Computed values

Within HSE06+D3, NdSb3Te6 (space group P2_1/m) (remark: 4f levels left out) is found to have a calculated least direct gap of 0.83 eV and a calculated band gap with spin-orbit coupling of 0.50 eV.
La3SbN2 (space group Pmmn) was studied in r2SCAN meta-GGA, where its bulk modulus equals 69 GPa.
TaMn2Pd9 (space group P4/mmm) was studied in r2SCAN, with independent particles, where its film's extinction coefficient k at 365 nm equals 3.41 and its film's refractive index n at 365 nm equals 2.40.
Within r2SCAN meta-GGA, Ti2W2C3 (space group R-3m) is found to have a volume of 11 Å³ per atom.
a Pb4SnS5(001) slab (space group I4/mmm) was studied in r2SCAN meta-GGA, where its surface energy equals 0.2 J/m².
Sr4FeIrO8 (space group Cmmm) was studied in r2SCAN meta-GGA, where its volume equals 14 Å³ per atom.
TiNiSb (space group F-43m) was studied in r2SCAN+rVV10, where its density equals 7.42 g/cm³, its energy above competing phases equals 47 meV/atom, its cohesive energy equals 4.77 eV/atom and its states at Fermi level equals 0.74 per eV per atom.
NaScCl4 (space group Pbcn) was studied in HSE06 hybrid DFT, where its calculated band gap equals 5.4 eV.
Within r2SCAN+U, with HSE06's ε∞, pyrochlore Lu2V2O7 (space group Fd-3m) is found to have a static dielectric constant of 151.
Fe4Ni5 (space group I4/mmm) was studied in r2SCAN meta-GGA, where its net magnetic moment equals 1.7 μB per atom.
Ti4GaC3 (space group P63/mmc) (element: C) was studied in r2SCAN meta-GGA, where its mean screening shift of C 1s equals -1.27 eV.
Within r2SCAN meta-GGA, a LaAuO3(101) slab (space group Pbcm) is found to have a surface energy of 1.0 J/m².